Simulation summary

| Crystal | Symmetry | System | Theory | Remark | Result |
|---|---|---|---|---|---|
| H2 adsorbed on Ru(0001) precovered with 13.8 H per nm² | - | 1.02 nm² cell | rev-vdW-DF2 | this method missed its lab check on clean surfaces; it may split as it lands | change in adsorption energy relative to the clean surface (positive = weaker binding) 0.29 eV |
| titanium trialuminide | I4/mmm | hop of a host Al atom into an adjacent Al vacancy, 2.87 Å jump with fractional vector 0, -0.5, -0.25, from the 2b Al site to the 4d Al site, D022 structure | RPBE + a wind-force scattering model | the same calculation in r2SCAN missed its lab check; the scattering model may not suit this case; its sign is often wrong in transition metals | electron-wind coefficient K = Z*_wind ρ for current along the jump (negative for a push along the electron flow) -267 μΩ·cm |
| two-atom system of uncharged P and S in free space | - | lowest electronic state found, relative to the separate atoms | scalar-relativistic MP2 | not checked against measurements | interaction energy at a separation of 0.125 Å 11998.1 eV; interaction energy at a separation of 0.15 Å 8767.6 eV; interaction energy at a separation of 0.2 Å 5073.7 eV; interaction energy at a separation of 0.25 Å 3188.6 eV; interaction energy at a separation of 0.3 Å 2156.8 eV; interaction energy at a separation of 0.35 Å 1559.3 eV |
| Ni2Si | Pnma | - | PBEsol on rescaled r2SCAN geometries | - | Fermi-level density of states D(EF) of the bulk crystal 0.523 states/(eV atom) |
| InGaZnO4 in the amorphous phase | - | Zn atom (bonded to 4 O; 3.72 Å from the defect) at an O vacancy (charge 0; the missing O was bonded to 1 In, 1 Ga and 1 Zn; nearest metals Ga at 1.7 Å, Zn at 1.8 Å, In at 2.4 Å, Zn at 3.2 Å and In at 3.4 Å) | LAK on r2SCAN geometries | such values missed their lab check; a learned potential made the glass | ⁶⁷Zn NQCC (C_Q) 17.9 MHz |
| benzene adsorbed on bare Rh(111) | - | coverage 1.01 per nm², intact | r2SCAN+rVV10 | this method missed its lab check | Ead (negative values indicate attraction to the surface) -2.80 eV |
| Cu Σ5 (001) twist GB (fcc) with Si | - | one solute atom per 0.64 nm² | DFT-r2SCAN | not checked against measurements | ΔE_seg,FS from substitutional bulk Cu, minimum-energy site on either fracture surface, negative if bound -0.30 eV |
| m-hafnium dioxide | - | complex of the O self-interstitial and the O self-interstitial (O_i–O_i), charge -1, spin 1/2, about C1 symmetry | r2SCAN on HSE06 geometries | this charge is never the stable one | sum of Hf atomic spin populations -0.04 electrons; sum of O atomic spin populations 1.04 electrons |
| interstitial sulfur within the layer of free-standing single-layer 2H-MoS2 | - | - | r2SCAN+rVV10 | the same atoms are lower as another defect; such values missed their lab check | (0/-) defect level above the top of the valence band 1.85 eV; (0/-) defect level below the bottom of the conduction band -0.08 eV; charge-state transition energy E(0/-1) on the absolute vacuum scale -4.31 eV |
| germanium-I | - | K interstitial (K_i), with the pure elements as reservoirs | DFT-HSE06 | an unsure finite-size correction; a lower state may be missing; not checked against measurements | energy of defect formation with the Fermi level at the gap centre 3.24 eV; most stable charge state with the Fermi level at midgap 1 e; energy of formation for net charge +1 with the electron chemical potential at the VBM 2.87 eV |
| Si(110) surface covered with adsorbed chlorine | - | reaction SiH4(g) + Cl* → H* + SiH3Cl(g) (exchange with a surface group; the two bonds swap partners) at a surface Si atom, 1.25 nm² cell | transition-state theory on rev-vdW-DF2//r2SCAN+rVV10 | not checked against measurements; includes the strain of a crowded layer | log10 of the rate in s⁻¹ per unoccupied site for gas-phase reactant at 1 Torr crossing the barrier at 400 °C -13.4; log10 of the rate in s⁻¹ per unoccupied site for gas-phase reactant at 1 Torr crossing the barrier at 600 °C -9.8; log10 of the rate in s⁻¹ per unoccupied site for gas-phase reactant at 1 Torr crossing the barrier at 800 °C -7.4; log10 of the rate in s⁻¹ per unoccupied site for gas-phase reactant at 1 Torr crossing the barrier at 1000 °C -5.8 |
| gas-phase reaction [TiEt4]2 → 2 TiEt4 | - | - | r2SCAN-D4//PBE0-D3(BJ) | not checked against measurements; the dimer is a loose pair | ΔH_diss(298 K) 18.5 kJ mol⁻¹ |
| adsorbed Si2Cl6 on Si-terminated CoSi2(111) carrying 2.7 pre-adsorbed Co per nm² | - | 1.12 nm² cell | optB88-vdW//rev-vdW-DF2 | the same calculation in rev-vdW-DF2 missed its lab check on clean surfaces; it binds differently on the clean surface | change in adsorption energy relative to the clean surface (positive = weaker binding) -0.49 eV |
| electron-induced heterolytic cleavage TaH2F3 → TaH2F2⁺ + F⁻ in the gas phase | - | - | B2GP-PLYP-D3(BJ)//ωB97X-D3(BJ) | not checked against measurements | 0 K thermochemical limit for the reaction 10.47 eV |
| (111) scandium monosilicide surface | Cmcm | outer planes as cut: Sc/Sc/Si/Si at depths of 0.0/0.6/0.7/2.5 Å, axes: 4.0 × 9.9 × 3.7 Å | r2SCAN+rVV10//rev-vdW-DF2 | not checked against measurements | surface energy (at mid-range chemical potentials) 2.32 J/m^2 |
| clean (100) surface of TiN | - | reaction Si2Cl6 → Si(SiCl3)Cl2* + Cl*, 1.16 nm² cell | r2SCAN+rVV10 | an unconfirmed saddle | QTAIM charge of the reacting Ti atom at the transition state 1.96 e; QTAIM charge of the reacting Si atom at the transition state 1.33 e; QTAIM charge of the reacting Cl atom at the transition state -0.66 e |